VCp2 adsorbed on α-cristobalite SiO2(101) with 4.9 single silanols per nm², undissociated, 0.61 molecules/nm²
functional: r2SCAN+rVV10
remark: this method missed its lab check
ΔE_ads (negative means binding): -0.71 eV